First-principles data

r²SCAN+rVV10 predicts that orthorhombic Sr3CuAg2 (space group Cmcm, No. 63) has a volume of 29.9 A^3/atom.
r²SCAN+rVV10 predicts that InV3O9 (space group C2/c) has a G-modulus of 20 GPa and a modulus of elasticity of 49 GPa.
the study of a defect in HSE06 (with r²SCAN's lattice and size correction) predicts that Sn on Ca's site in rock-salt CaO (space group Fm-3m) has a HSE06 donor ionization energy of 2.00 eV and a HSE06-calculated depth ΔE of the deepest defect level from the closer of Ec and Ev of 2.00 eV.
r2SCAN predicts that PrCoSb2 (space group P4/nmm) has a formation energy per atom of -0.68 eV per atom.